First-principles data

hydroxylated monoclinic HfO2(-111), with 2.3 terminal OH and 2.3 bridging OH per nm², surface Hf atom (bonded to 6 O, and to F of the adsorbate; 1.6 Å below the adsorbate-free surface's top heavy atom) beside reacted CF2 (split into CHF (with H from the slab, on O) and F (on Hf)), coverage 0.76 per nm² by HSE06 ΔSCF on r²SCAN+rVV10 geometries (remark: its lab check passed, but had no case like this; its calibration, in a metal, may not carry over; other products may be lower; less sure for a transition metal in a compound) => BE(Hf 4f7/2) relative to E_vac of the surface prior to adsorption (single-line experimental calibration) 21.54 eV
hydroxylated α-Al2O3(0001), with 15.3 bridging OH per nm², Hf atom (bonded to 4 I, and to 3 O of the surface) of intact adsorbed HfI4, coverage 0.73 per nm² by r²SCAN ΔSCF on r²SCAN+rVV10 geometries (remark: its lab check passed, but had no case like this; its calibration, in a metal, may not carry over; less sure for a transition metal in a compound) => BE(Hf 4f7/2) relative to E_vac of the surface prior to adsorption (single-line experimental calibration) 21.23 eV
amorphous InGaZnO4 with 6.9 OH per nm², Hf atom (bonded to 4 Cl, and to 2 O of the surface) of intact adsorbed HfCl4, coverage 0.86 per nm² by r²SCAN ΔSCF on r²SCAN+rVV10 geometries (remark: its lab check passed, but had no case like this; one small patch, and a learned potential made the glass; the surface is metastable, as it has a lower form; its calibration, in a metal, may not carry over; a bond of the surface opens; less sure for a transition metal in a compound) => BE(Hf 4f7/2) relative to E_vac of the surface prior to adsorption (single-line experimental calibration) 21.28 eV
bare rutile TiO2(110), Hf atom (in Cl3Hf; bonded to 3 Cl, and to 3 O of the surface) of the adsorbed product of the step HfCl4 → HfCl3* + Cl*, coverage 0.87 per nm² by PBEsol ΔSCF on r²SCAN+rVV10 geometries (remark: its lab check passed, but had no case like this; its calibration, in a metal, may not carry over; the product may have lower forms; less sure for a transition metal in a compound) => BE(Hf 4f7/2) relative to E_vac of the surface prior to adsorption (single-line experimental calibration) 22.11 eV
bare (0001)-oriented ruthenium surface, Hf atom (in C6H18HfN3; bonded to 3 N, and to 3 Ru of the surface) of the adsorbed product of the step Hf(NMe2)4 → Hf(NMe2)3* + NMe2*, coverage 0.99 per nm² by r²SCAN ΔSCF on r²SCAN+rVV10 geometries (remark: its lab check passed, but had no case like this; its calibration, in a metal, may not carry over; the product may have lower forms; less sure for a transition metal in a compound) => Hf 4f7/2 XPS peak position on a Fermi-referenced binding-energy scale calibrated with one measured line 14.88 eV
(0001) face of low quartz (α-SiO2), terminated by geminal silanols at 9.7 per nm², Hf atom (in Cl3Hf; bonded to 3 Cl, and to 2 O of the surface) of the adsorbed product of the step O-H* + HfCl4 → O-HfCl3* + HCl, coverage 0.70 per nm² by r²SCAN ΔSCF on r²SCAN+rVV10 geometries (remark: its lab check passed, but had no case like this; its calibration, in a metal, may not carry over; the product may have lower forms; less sure for a transition metal in a compound) => BE(Hf 4f7/2) relative to E_vac of the surface prior to adsorption (single-line experimental calibration) 23.13 eV
β-Si3N4(10-10) slab terminated by 4.5 NH2 and 4.5 NH per square nanometer of surface, Hf atom (in C6H18HfN3; bonded to 3 N, and to 2 N of the surface) of the adsorbed product of the step N-H* + Hf(NMe2)4 → N-Hf(NMe2)3* + HNMe2, coverage 0.76 per nm² by r²SCAN ΔSCF on r²SCAN+rVV10 geometries (remark: its lab check passed, but had no case like this; its calibration, in a metal, may not carry over; the product may have lower forms; less sure for a transition metal in a compound) => BE(Hf 4f7/2) relative to E_vac of the surface prior to adsorption (single-line experimental calibration) 19.27 eV
(0001)-oriented 4H-SiC with a single OH attached to every outermost silicon atom, Hf atom (bonded to 4 F, and to 3 O of the surface) of intact adsorbed HfF4, coverage 1.02 per nm² by PBEsol ΔSCF on r²SCAN+rVV10 geometries (remark: its lab check passed, but had no case like this; an idealized termination; its calibration, in a metal, may not carry over; less sure for a transition metal in a compound) => BE(Hf 4f7/2) relative to E_vac of the surface prior to adsorption (single-line experimental calibration) 21.62 eV
bare (001) surface of C54-TiSi2, Hf atom (bonded to 4 Cl, and to 2 Si and 2 Ti of the surface) of intact adsorbed HfCl4, coverage 0.64 per nm² by PBEsol ΔSCF on r²SCAN+rVV10 geometries (remark: its lab check passed, but had no case like this; the thin slab distorts; the surface is metastable, as it has a lower form; partly dissociated, with a bond stretched by over 18%; its calibration, in a metal, may not carry over; less sure for a transition metal in a compound) => Hf 4f7/2 XPS peak position on a Fermi-referenced binding-energy scale calibrated with one measured line 15.10 eV
bare Rh(111), Hf atom (bonded to 4 N, and to 3 Rh of the surface) of intact adsorbed Hf(NMe2)4, coverage 1.01 per nm² by r²SCAN ΔSCF on r²SCAN+rVV10 geometries (remark: its lab check passed, but had no case like this; its calibration, in a metal, may not carry over; less sure for a transition metal in a compound) => Hf 4f7/2 XPS peak position on a Fermi-referenced binding-energy scale calibrated with one measured line 15.17 eV
bare TiN(100), Hf atom (in C9H17HfN2; bonded to 2 N and 5 C, and to N of the surface) of the adsorbed product of the step HfCp(NMe2)3 → Hf(C5H5)(NMe2)2* + NMe2*, coverage 0.86 per nm² by RPBE ΔSCF on r²SCAN+rVV10 geometries (remark: its lab check passed, but had no case like this; the program warned about the relaxation's electronic state; its calibration, in a metal, may not carry over; the product may have lower forms; less sure for a transition metal in a compound) => Hf 4f7/2 XPS peak position on a Fermi-referenced binding-energy scale calibrated with one measured line 15.47 eV
AlN(10-10) with one OH adsorbed at each top-layer Al site and one H at each top-layer N site, Hf atom (in Cl3Hf; bonded to 3 Cl, and to 2 O of the surface) of the adsorbed product of the step O-H* + HfCl4 → O-HfCl3* + HCl, coverage 1.08 per nm² by r²SCAN ΔSCF on r²SCAN+rVV10 geometries (remark: its lab check passed, but had no case like this; the surface is metastable, as it has a lower form; its calibration, in a metal, may not carry over; the product may have lower forms; less sure for a transition metal in a compound) => BE(Hf 4f7/2) relative to E_vac of the surface prior to adsorption (single-line experimental calibration) 21.71 eV